Relaxed structures from a DFT study of Ru(cyclo[CH2CHCHCHCHCH])(CO)3 adsorbed on Al/Ru-terminated RuAl(110)

They can include metastable forms and reference structures, such as a clean host or a free molecule. Learned potentials proposed many of the starting structures, and made any amorphous part.

A slab (Al56C9H7O3Ru57), relaxed in rev-vdW-DF2 with the first 56 atoms held:
132
Lattice="14.6617 0 0 -4.8872 12.0953 0 0 0 25" pbc="T T F"
Al 3.665 0 6
Al 10.996 0 6
Ru 1.222 0.864 6
Ru 8.553 0.864 6
Al 6.109 1.728 6
Al 13.44 1.728 6
Ru 3.665 2.592 6
Ru 10.996 2.592 6
Al 1.222 3.456 6
Al 8.553 3.456 6
Ru -1.222 4.32 6
Ru 6.109 4.32 6
Al 3.665 5.184 6
Al 10.996 5.184 6
Ru 1.222 6.048 6
Ru 8.553 6.048 6
Al -1.222 6.912 6
Al 6.109 6.912 6
Ru 3.665 7.776 6
Ru 10.996 7.776 6
Al 1.222 8.639 6
Al 8.553 8.639 6
Ru -1.222 9.503 6
Ru 6.109 9.503 6
Al -3.665 10.367 6
Al 3.665 10.367 6
Ru 1.222 11.231 6
Ru 8.553 11.231 6
Al 0 0 8.116
Al 7.331 0 8.116
Ru 4.887 0.864 8.116
Ru 12.218 0.864 8.116
Al 2.444 1.728 8.116
Al 9.774 1.728 8.116
Ru 0 2.592 8.116
Ru 7.331 2.592 8.116
Al 4.887 3.456 8.116
Al 12.218 3.456 8.116
Ru 2.444 4.32 8.116
Ru 9.774 4.32 8.116
Al 0 5.184 8.116
Al 7.331 5.184 8.116
Ru -2.444 6.048 8.116
Ru 4.887 6.048 8.116
Al 2.444 6.912 8.116
Al 9.774 6.912 8.116
Ru 0 7.776 8.116
Ru 7.331 7.776 8.116
Al -2.444 8.639 8.116
Al 4.887 8.639 8.116
Ru 2.444 9.503 8.116
Ru 9.774 9.503 8.116
Al 0 10.367 8.116
Al 7.331 10.367 8.116
Ru -2.444 11.231 8.116
Ru 4.887 11.231 8.116
Al 3.678 0.01 10.232
Al 10.995 0.006 10.196
Ru 1.204 0.847 10.188
Ru 8.555 0.871 10.207
Al 13.434 1.729 10.219
Ru 3.667 2.594 10.22
Ru 10.992 2.6 10.209
Al 1.209 3.447 10.219
Al 8.54 3.446 10.222
Ru -1.222 4.316 10.209
Ru 6.11 4.329 10.213
Al 3.66 5.187 10.208
Al 11.009 5.191 10.199
Ru 1.232 6.035 10.233
Ru 8.567 6.049 10.208
Al -1.213 6.909 10.206
Al 6.126 6.924 10.213
Ru 3.676 7.762 10.229
Ru 11.002 7.778 10.21
Al 1.226 8.636 10.2
Al 8.552 8.636 10.219
Ru -1.222 9.509 10.21
Ru 6.112 9.511 10.207
Al -3.669 10.362 10.201
Al 3.657 10.361 10.195
Ru 1.206 11.243 10.233
Ru 8.547 11.228 10.211
Al 6.109 1.73 10.306
Al 2.41 1.713 12.234
Al 14.641 0.007 12.345
Ru 12.188 0.842 12.299
Al 9.771 1.743 12.316
Ru -0.033 2.574 12.311
Al 4.922 3.449 12.251
Al 12.215 3.45 12.345
Ru 9.8 4.345 12.274
Al -0.008 5.188 12.334
Al 7.342 5.165 12.312
Ru -2.435 6.052 12.302
Al 9.783 6.926 12.349
Ru 0.007 7.79 12.299
Ru 7.359 7.781 12.312
Al -2.441 8.637 12.343
Al 4.886 8.654 12.326
Ru 2.436 9.499 12.295
Ru 9.79 9.517 12.3
Al -0.026 10.376 12.336
Ru -2.476 11.226 12.287
Ru 4.893 11.225 12.28
Al 2.464 12.091 12.268
Ru 2.411 4.29 12.419
Ru 4.922 6.093 12.401
Al 2.447 6.9 12.371
Al 7.341 10.353 12.352
Ru 7.351 2.623 12.499
Ru 4.893 0.859 12.579
H 3.866 1.442 13.914
C 2.151 3.751 14.328
C 5.488 6.241 14.303
C 5.993 0.884 14.513
C 7.168 1.763 14.516
Ru 4.057 4.662 14.514
C 7.015 3.179 14.697
H 8.11 1.3 14.825
C 4.666 1.431 14.883
H 1.3 11.96 14.867
H 7.919 3.716 14.998
O 6.197 6.843 15.047
O 1.38 3.219 15.065
C 5.798 3.654 15.411
H 4.084 0.713 15.476
C 4.645 2.808 15.52
C 3.584 5.343 16.189
H 6.057 4.279 16.271
H 4.112 2.787 16.474
O 3.26 5.801 17.202

A slab (Al56C9H7O3Ru57), relaxed in rev-vdW-DF2 with the first 56 atoms held:
132
Lattice="14.6617 0 0 -4.8872 12.0953 0 0 0 25" pbc="T T F"
Al 3.665 0 6
Al 10.996 0 6
Ru 1.222 0.864 6
Ru 8.553 0.864 6
Al 6.109 1.728 6
Al 13.44 1.728 6
Ru 3.665 2.592 6
Ru 10.996 2.592 6
Al 1.222 3.456 6
Al 8.553 3.456 6
Ru -1.222 4.32 6
Ru 6.109 4.32 6
Al 3.665 5.184 6
Al 10.996 5.184 6
Ru 1.222 6.048 6
Ru 8.553 6.048 6
Al -1.222 6.912 6
Al 6.109 6.912 6
Ru 3.665 7.776 6
Ru 10.996 7.776 6
Al 1.222 8.639 6
Al 8.553 8.639 6
Ru -1.222 9.503 6
Ru 6.109 9.503 6
Al -3.665 10.367 6
Al 3.665 10.367 6
Ru 1.222 11.231 6
Ru 8.553 11.231 6
Al 0 0 8.116
Al 7.331 0 8.116
Ru 4.887 0.864 8.116
Ru 12.218 0.864 8.116
Al 2.444 1.728 8.116
Al 9.774 1.728 8.116
Ru 0 2.592 8.116
Ru 7.331 2.592 8.116
Al 4.887 3.456 8.116
Al 12.218 3.456 8.116
Ru 2.444 4.32 8.116
Ru 9.774 4.32 8.116
Al 0 5.184 8.116
Al 7.331 5.184 8.116
Ru -2.444 6.048 8.116
Ru 4.887 6.048 8.116
Al 2.444 6.912 8.116
Al 9.774 6.912 8.116
Ru 0 7.776 8.116
Ru 7.331 7.776 8.116
Al -2.444 8.639 8.116
Al 4.887 8.639 8.116
Ru 2.444 9.503 8.116
Ru 9.774 9.503 8.116
Al 0 10.367 8.116
Al 7.331 10.367 8.116
Ru -2.444 11.231 8.116
Ru 4.887 11.231 8.116
Ru 1.222 0.859 10.201
Al 6.111 1.732 10.222
Al 13.445 1.735 10.196
Ru 3.672 2.57 10.208
Ru 10.998 2.591 10.216
Al 1.232 3.451 10.204
Al 8.555 3.452 10.221
Ru -1.213 4.319 10.201
Ru 6.116 4.309 10.207
Al 3.661 5.177 10.199
Al 11 5.173 10.226
Ru 8.569 6.038 10.211
Ru 1.212 6.051 10.202
Al -1.231 6.898 10.209
Al 6.106 6.905 10.183
Ru 3.646 7.778 10.226
Ru 11 7.772 10.203
Al 8.565 8.641 10.196
Al 1.237 8.656 10.236
Ru -1.226 9.484 10.194
Ru 6.118 9.512 10.213
Al -3.662 10.364 10.215
Ru 1.223 11.241 10.226
Ru 8.56 11.244 10.193
Al -1.22 12.083 10.22
Ru 8.566 0.868 10.264
Al 3.665 10.362 10.289
Al 6.097 12.078 10.255
Al 4.907 8.638 12.208
Ru 12.305 0.878 12.293
Al 2.423 1.731 12.331
Al 9.879 1.665 12.33
Ru -0.005 2.594 12.298
Al 4.843 3.512 12.286
Al 12.209 3.477 12.314
Ru 2.424 4.328 12.296
Al -0.01 5.181 12.34
Al 7.288 5.214 12.29
Ru -2.442 6.057 12.307
Ru 4.884 6.057 12.282
Al 2.407 6.896 12.318
Al 9.79 6.916 12.349
Ru -0.036 7.762 12.289
Ru 7.35 7.753 12.263
Al -2.457 8.649 12.339
Ru 9.77 9.493 12.302
Al -0.026 10.363 12.274
Al 7.37 10.383 12.278
Ru -2.438 11.226 12.3
Al 2.487 12.01 12.25
Al -4.849 12.08 12.338
Ru 4.896 0.899 12.382
Ru 9.721 4.303 12.376
Ru 7.266 2.651 12.492
Ru 2.436 9.466 12.548
Ru 4.921 11.215 12.607
C 8.844 2.986 13.823
C 6.384 1.305 13.9
H 1.658 10.238 13.988
H 5.74 8.917 14.322
C 4.917 9.656 14.264
C 3.566 9.07 14.39
Ru 8.298 1.022 14.469
O 5.322 1.209 14.547
O 9.243 3.933 14.53
H 3.55 8.039 14.761
C 5.237 10.933 14.845
C 2.47 9.935 14.883
H 6.285 11.149 15.068
H 1.764 9.363 15.504
C 2.884 11.213 15.579
C 4.263 11.546 15.711
C 7.907 1.936 16.075
H 2.208 11.494 16.39
H 4.628 12.033 16.619
O 7.629 2.454 17.069

A slab (Al56C9H7O3Ru57), relaxed in rev-vdW-DF2 with the first 56 atoms held:
132
Lattice="14.6617 0 0 -4.8872 12.0953 0 0 0 25" pbc="T T F"
Al 3.665 0 6
Al 10.996 0 6
Ru 1.222 0.864 6
Ru 8.553 0.864 6
Al 6.109 1.728 6
Al 13.44 1.728 6
Ru 3.665 2.592 6
Ru 10.996 2.592 6
Al 1.222 3.456 6
Al 8.553 3.456 6
Ru -1.222 4.32 6
Ru 6.109 4.32 6
Al 3.665 5.184 6
Al 10.996 5.184 6
Ru 1.222 6.048 6
Ru 8.553 6.048 6
Al -1.222 6.912 6
Al 6.109 6.912 6
Ru 3.665 7.776 6
Ru 10.996 7.776 6
Al 1.222 8.639 6
Al 8.553 8.639 6
Ru -1.222 9.503 6
Ru 6.109 9.503 6
Al -3.665 10.367 6
Al 3.665 10.367 6
Ru 1.222 11.231 6
Ru 8.553 11.231 6
Al 0 0 8.116
Al 7.331 0 8.116
Ru 4.887 0.864 8.116
Ru 12.218 0.864 8.116
Al 2.444 1.728 8.116
Al 9.774 1.728 8.116
Ru 0 2.592 8.116
Ru 7.331 2.592 8.116
Al 4.887 3.456 8.116
Al 12.218 3.456 8.116
Ru 2.444 4.32 8.116
Ru 9.774 4.32 8.116
Al 0 5.184 8.116
Al 7.331 5.184 8.116
Ru -2.444 6.048 8.116
Ru 4.887 6.048 8.116
Al 2.444 6.912 8.116
Al 9.774 6.912 8.116
Ru 0 7.776 8.116
Ru 7.331 7.776 8.116
Al -2.444 8.639 8.116
Al 4.887 8.639 8.116
Ru 2.444 9.503 8.116
Ru 9.774 9.503 8.116
Al 0 10.367 8.116
Al 7.331 10.367 8.116
Ru -2.444 11.231 8.116
Ru 4.887 11.231 8.116
Ru 1.225 0.854 10.192
Ru 8.554 0.866 10.219
Al 6.086 1.711 10.234
Al 13.444 1.733 10.217
Ru 3.672 2.601 10.233
Ru 11.009 2.595 10.201
Al 1.214 3.449 10.201
Al 8.562 3.472 10.249
Ru -1.221 4.332 10.212
Ru 6.117 4.305 10.212
Al 3.676 5.192 10.193
Al 10.988 5.177 10.213
Ru 1.225 6.042 10.206
Ru 8.562 6.05 10.214
Al -1.211 6.925 10.206
Al 6.102 6.908 10.205
Ru 3.659 7.779 10.212
Ru 11.002 7.771 10.21
Al 1.213 8.637 10.213
Al 8.553 8.643 10.198
Ru -1.238 9.511 10.196
Ru 6.096 9.503 10.215
Al -3.68 10.364 10.208
Al 3.657 10.364 10.186
Ru 1.22 11.239 10.243
Ru 8.547 11.247 10.21
Al 6.11 12.087 10.245
Al 3.694 0.026 10.254
Al 9.808 1.763 12.213
Al 0.014 0.001 12.336
Al 2.415 1.722 12.255
Ru 0.006 2.595 12.3
Al 4.905 3.428 12.322
Al 12.216 3.45 12.33
Ru 2.439 4.344 12.279
Al -0.008 5.182 12.341
Al 7.285 5.213 12.304
Ru -2.438 6.05 12.281
Ru 4.856 6.027 12.3
Al 2.429 6.92 12.338
Al 9.788 6.921 12.348
Ru -0.002 7.774 12.313
Ru 7.347 7.764 12.29
Al -2.439 8.632 12.343
Ru 2.503 9.482 12.295
Ru 9.771 9.496 12.299
Al 0.013 10.337 12.279
Al 7.335 10.323 12.292
Ru -2.46 11.201 12.282
Al 2.404 12.088 12.32
Ru 12.227 0.832 12.388
Ru 7.389 2.636 12.403
Ru 9.773 4.355 12.408
Al 4.924 8.62 12.353
Ru 4.89 11.228 12.422
Ru 4.847 0.855 12.639
C 10.473 0.281 13.898
C 8.619 2.87 14.001
O 11.59 0.465 14.441
Ru 8.562 0.92 14.418
O 9.151 3.869 14.51
C 4.17 0.536 14.619
C 4.488 1.935 14.621
C 0.419 11.754 14.608
H 3.629 2.619 14.675
H 0.21 10.676 14.664
H 3.156 0.14 14.752
H 6.091 3.347 15.08
C 6.533 0.05 15.313
C 5.657 2.412 15.471
C 6.709 1.371 15.761
H 2.171 11.327 15.815
C 9.403 0.829 16.117
H 5.222 2.688 16.454
H 7.213 1.522 16.716
O 9.914 0.823 17.154

A slab (Al56C9H7O3Ru57), relaxed in rev-vdW-DF2 with the first 56 atoms held:
132
Lattice="14.6617 0 0 -4.8872 12.0953 0 0 0 25" pbc="T T F"
Al 3.665 0 6
Al 10.996 0 6
Ru 1.222 0.864 6
Ru 8.553 0.864 6
Al 6.109 1.728 6
Al 13.44 1.728 6
Ru 3.665 2.592 6
Ru 10.996 2.592 6
Al 1.222 3.456 6
Al 8.553 3.456 6
Ru -1.222 4.32 6
Ru 6.109 4.32 6
Al 3.665 5.184 6
Al 10.996 5.184 6
Ru 1.222 6.048 6
Ru 8.553 6.048 6
Al -1.222 6.912 6
Al 6.109 6.912 6
Ru 3.665 7.776 6
Ru 10.996 7.776 6
Al 1.222 8.639 6
Al 8.553 8.639 6
Ru -1.222 9.503 6
Ru 6.109 9.503 6
Al -3.665 10.367 6
Al 3.665 10.367 6
Ru 1.222 11.231 6
Ru 8.553 11.231 6
Al 0 0 8.116
Al 7.331 0 8.116
Ru 4.887 0.864 8.116
Ru 12.218 0.864 8.116
Al 2.444 1.728 8.116
Al 9.774 1.728 8.116
Ru 0 2.592 8.116
Ru 7.331 2.592 8.116
Al 4.887 3.456 8.116
Al 12.218 3.456 8.116
Ru 2.444 4.32 8.116
Ru 9.774 4.32 8.116
Al 0 5.184 8.116
Al 7.331 5.184 8.116
Ru -2.444 6.048 8.116
Ru 4.887 6.048 8.116
Al 2.444 6.912 8.116
Al 9.774 6.912 8.116
Ru 0 7.776 8.116
Ru 7.331 7.776 8.116
Al -2.444 8.639 8.116
Al 4.887 8.639 8.116
Ru 2.444 9.503 8.116
Ru 9.774 9.503 8.116
Al 0 10.367 8.116
Al 7.331 10.367 8.116
Ru -2.444 11.231 8.116
Ru 4.887 11.231 8.116
Al 3.66 0.003 10.208
Al 11.008 0.007 10.199
Ru 1.231 0.851 10.233
Ru 8.566 0.865 10.209
Al 6.126 1.739 10.214
Al 13.449 1.725 10.206
Ru 3.676 2.578 10.23
Ru 11.002 2.594 10.21
Al 1.226 3.452 10.2
Al 8.552 3.452 10.219
Ru -1.222 4.325 10.21
Ru 6.111 4.326 10.207
Al 3.657 5.177 10.195
Al 10.992 5.177 10.201
Ru 8.547 6.044 10.211
Ru 1.206 6.059 10.233
Al -1.21 6.921 10.231
Al 6.108 6.918 10.196
Ru 3.667 7.783 10.207
Ru 10.978 7.757 10.188
Al 8.547 8.64 10.219
Ru -1.221 9.506 10.22
Ru 6.104 9.511 10.209
Al -3.679 10.358 10.218
Al 3.652 10.357 10.223
Ru 1.222 11.24 10.214
Ru 8.551 11.227 10.209
Al 1.221 8.641 10.306
Al -2.479 8.624 12.232
Al 14.653 0.004 12.333
Ru 12.226 0.868 12.302
Al 9.783 1.741 12.349
Ru 0.007 2.606 12.299
Ru 7.359 2.596 12.312
Al 4.886 3.47 12.326
Al 12.22 3.452 12.343
Ru 2.435 4.315 12.295
Ru 9.79 4.332 12.3
Al -0.027 5.191 12.336
Ru 4.892 6.041 12.28
Ru 12.185 6.041 12.286
Al 2.463 6.906 12.269
Al 9.753 6.918 12.345
Ru 7.3 7.753 12.299
Al 4.882 8.654 12.317
Ru 9.74 9.485 12.311
Al 0.033 10.36 12.251
Al 7.327 10.361 12.345
Ru 4.912 11.256 12.275
Al 2.454 12.075 12.313
Ru 4.921 0.908 12.404
Al 2.447 1.716 12.371
Al 7.341 5.169 12.352
Ru -2.479 11.201 12.415
Ru 2.46 9.532 12.503
Ru 0.002 7.769 12.578
H -1.032 8.349 13.909
C 5.485 1.054 14.305
C -2.742 10.66 14.324
C 1.092 7.789 14.516
C 2.267 8.667 14.519
Ru -0.839 11.57 14.513
C 2.116 10.083 14.702
H 3.209 8.203 14.827
H 1.284 6.769 14.869
C -0.235 8.338 14.882
H 3.02 10.618 15.004
O 6.192 1.653 15.054
O -3.516 10.126 15.057
C 0.898 10.559 15.414
H -0.821 7.619 15.472
C -0.257 9.715 15.52
C 3.574 0.16 16.185
H 1.156 11.183 16.275
H -0.793 9.694 16.471
O 3.248 0.623 17.196

A slab (Al56C9H7O3Ru57), relaxed in rev-vdW-DF2 with the first 56 atoms held:
132
Lattice="14.6617 0 0 -4.8872 12.0953 0 0 0 25" pbc="T T F"
Al 3.665 0 6
Al 10.996 0 6
Ru 1.222 0.864 6
Ru 8.553 0.864 6
Al 6.109 1.728 6
Al 13.44 1.728 6
Ru 3.665 2.592 6
Ru 10.996 2.592 6
Al 1.222 3.456 6
Al 8.553 3.456 6
Ru -1.222 4.32 6
Ru 6.109 4.32 6
Al 3.665 5.184 6
Al 10.996 5.184 6
Ru 1.222 6.048 6
Ru 8.553 6.048 6
Al -1.222 6.912 6
Al 6.109 6.912 6
Ru 3.665 7.776 6
Ru 10.996 7.776 6
Al 1.222 8.639 6
Al 8.553 8.639 6
Ru -1.222 9.503 6
Ru 6.109 9.503 6
Al -3.665 10.367 6
Al 3.665 10.367 6
Ru 1.222 11.231 6
Ru 8.553 11.231 6
Al 0 0 8.116
Al 7.331 0 8.116
Ru 4.887 0.864 8.116
Ru 12.218 0.864 8.116
Al 2.444 1.728 8.116
Al 9.774 1.728 8.116
Ru 0 2.592 8.116
Ru 7.331 2.592 8.116
Al 4.887 3.456 8.116
Al 12.218 3.456 8.116
Ru 2.444 4.32 8.116
Ru 9.774 4.32 8.116
Al 0 5.184 8.116
Al 7.331 5.184 8.116
Ru -2.444 6.048 8.116
Ru 4.887 6.048 8.116
Al 2.444 6.912 8.116
Al 9.774 6.912 8.116
Ru 0 7.776 8.116
Ru 7.331 7.776 8.116
Al -2.444 8.639 8.116
Al 4.887 8.639 8.116
Ru 2.444 9.503 8.116
Ru 9.774 9.503 8.116
Al 0 10.367 8.116
Al 7.331 10.367 8.116
Ru -2.444 11.231 8.116
Ru 4.887 11.231 8.116
Al 11.017 0.01 10.199
Ru 1.227 0.853 10.238
Ru 8.576 0.863 10.207
Al 13.443 1.723 10.205
Al 6.155 1.758 10.222
Ru 3.677 2.571 10.22
Ru 10.996 2.599 10.214
Al 8.534 3.438 10.236
Al 1.227 3.453 10.202
Ru -1.22 4.323 10.211
Ru 6.113 4.329 10.213
Al 3.653 5.175 10.191
Al 10.998 5.182 10.204
Ru 8.55 6.035 10.215
Ru 1.204 6.059 10.234
Al -1.212 6.917 10.24
Al 6.113 6.919 10.196
Ru 3.668 7.78 10.207
Ru 10.982 7.763 10.191
Al 8.545 8.633 10.215
Ru -1.222 9.499 10.222
Ru 6.106 9.512 10.206
Al -3.666 10.365 10.235
Al 3.652 10.352 10.216
Ru 1.218 11.241 10.204
Ru 8.558 11.224 10.21
Al -1.247 12.081 10.183
Al 1.222 8.64 10.303
Al 0.033 10.348 12.242
Ru 4.891 0.9 12.305
Ru 12.228 0.868 12.307
Ru -0.006 2.603 12.296
Al 4.871 3.477 12.304
Al 12.212 3.46 12.343
Ru 2.435 4.323 12.297
Ru 9.778 4.321 12.289
Al -0.028 5.189 12.341
Ru 4.891 6.04 12.274
Ru 12.186 6.047 12.3
Al 2.462 6.911 12.268
Al 9.757 6.908 12.343
Ru 7.306 7.747 12.304
Al -2.48 8.638 12.253
Al 4.891 8.648 12.311
Ru 9.739 9.475 12.301
Al 7.333 10.358 12.342
Ru 4.921 11.251 12.268
Al -4.884 12.087 12.344
Al 2.468 12.057 12.261
Al 2.429 1.733 12.368
Al 9.769 1.741 12.355
Ru 7.316 2.565 12.439
Al 7.337 5.149 12.363
Ru 2.47 9.538 12.501
Ru -2.451 11.218 12.497
Ru 0.01 7.774 12.58
H -0.984 8.445 13.913
C 5.665 1.047 14.128
C -2.754 10.785 14.36
C 1.103 7.795 14.517
C 2.312 8.628 14.507
Ru -0.589 11.694 14.52
O 6.572 1.725 14.596
C 2.228 10.046 14.71
H 3.24 8.121 14.789
H 1.256 6.774 14.885
C -0.196 8.404 14.886
H 3.16 10.537 15
O -3.394 10.364 15.258
C 1.039 10.573 15.433
H -0.808 7.714 15.484
C -0.159 9.784 15.52
C 3.789 0.261 16.184
H 1.331 11.159 16.31
H -0.707 9.788 16.465
O 3.449 0.717 17.195

A slab (Al56C9H7O3Ru57), relaxed in rev-vdW-DF2 with the first 56 atoms held:
132
Lattice="14.6617 0 0 -4.8872 12.0953 0 0 0 25" pbc="T T F"
Al 3.665 0 6
Al 10.996 0 6
Ru 1.222 0.864 6
Ru 8.553 0.864 6
Al 6.109 1.728 6
Al 13.44 1.728 6
Ru 3.665 2.592 6
Ru 10.996 2.592 6
Al 1.222 3.456 6
Al 8.553 3.456 6
Ru -1.222 4.32 6
Ru 6.109 4.32 6
Al 3.665 5.184 6
Al 10.996 5.184 6
Ru 1.222 6.048 6
Ru 8.553 6.048 6
Al -1.222 6.912 6
Al 6.109 6.912 6
Ru 3.665 7.776 6
Ru 10.996 7.776 6
Al 1.222 8.639 6
Al 8.553 8.639 6
Ru -1.222 9.503 6
Ru 6.109 9.503 6
Al -3.665 10.367 6
Al 3.665 10.367 6
Ru 1.222 11.231 6
Ru 8.553 11.231 6
Al 0 0 8.116
Al 7.331 0 8.116
Ru 4.887 0.864 8.116
Ru 12.218 0.864 8.116
Al 2.444 1.728 8.116
Al 9.774 1.728 8.116
Ru 0 2.592 8.116
Ru 7.331 2.592 8.116
Al 4.887 3.456 8.116
Al 12.218 3.456 8.116
Ru 2.444 4.32 8.116
Ru 9.774 4.32 8.116
Al 0 5.184 8.116
Al 7.331 5.184 8.116
Ru -2.444 6.048 8.116
Ru 4.887 6.048 8.116
Al 2.444 6.912 8.116
Al 9.774 6.912 8.116
Ru 0 7.776 8.116
Ru 7.331 7.776 8.116
Al -2.444 8.639 8.116
Al 4.887 8.639 8.116
Ru 2.444 9.503 8.116
Ru 9.774 9.503 8.116
Al 0 10.367 8.116
Al 7.331 10.367 8.116
Ru -2.444 11.231 8.116
Ru 4.887 11.231 8.116
Ru 1.243 0.876 10.224
Ru 8.555 0.87 10.2
Al 6.098 1.716 10.221
Al 13.421 1.716 10.194
Ru 3.666 2.578 10.242
Ru 10.998 2.582 10.212
Al 1.241 3.474 10.214
Al 8.563 3.457 10.192
Ru -1.206 4.31 10.223
Ru 6.119 4.309 10.214
Al 3.675 5.179 10.18
Al 11 5.189 10.202
Ru 8.549 6.047 10.209
Ru 1.217 6.053 10.222
Al -1.243 6.91 10.204
Al 6.103 6.903 10.219
Ru 3.66 7.773 10.206
Ru 10.972 7.792 10.218
Al 1.22 8.638 10.181
Al 8.548 8.64 10.239
Ru -1.227 9.51 10.231
Ru 6.103 9.495 10.205
Al 3.675 10.37 10.201
Ru 1.236 11.229 10.206
Ru 8.544 11.214 10.191
Al 6.116 12.094 10.233
Al -3.65 10.374 10.253
Al -1.211 12.092 10.265
Al 9.761 12.086 12.159
Al 7.356 0.013 12.294
Al 2.507 1.663 12.318
Al 9.775 1.716 12.34
Ru 7.354 2.619 12.278
Al 12.162 3.514 12.301
Ru 9.742 4.332 12.292
Al -0.065 5.242 12.33
Al 7.296 5.206 12.347
Ru 4.831 5.996 12.295
Ru 12.18 6.069 12.306
Ru 0.043 7.775 12.281
Ru 7.308 7.771 12.312
Al -2.422 8.598 12.303
Al 4.89 8.6 12.344
Ru 2.452 9.468 12.269
Al 0.026 10.376 12.255
Al 7.325 10.371 12.314
Ru 4.874 11.205 12.3
Ru 12.242 0.901 12.39
Ru -0.061 2.63 12.423
Al 4.88 3.44 12.358
Ru 2.37 4.302 12.423
Al 2.452 6.892 12.363
Al 9.744 6.925 12.355
Ru 9.792 9.523 12.409
Ru 4.91 0.837 12.462
Ru -2.422 11.149 12.578
C 13.831 1.393 13.846
C 1.244 3.416 13.797
C -3.932 11.014 13.925
Ru 1.155 0.905 14.296
C 0.046 11.635 14.321
H -0.712 9.615 14.418
C -1.101 10.654 14.42
O 12.904 1.19 14.636
O 10.113 10.135 14.557
H 1.042 11.263 14.602
C 4.633 0.899 14.655
H 5.451 1.544 14.995
O 1.241 3.145 15.001
C 3.351 1.208 15.28
H 3.184 2.248 15.568
C -1.832 10.872 15.748
C 2.56 0.194 15.85
H -2.639 10.141 15.89
H -1.107 10.701 16.573
H 1.914 0.457 16.7
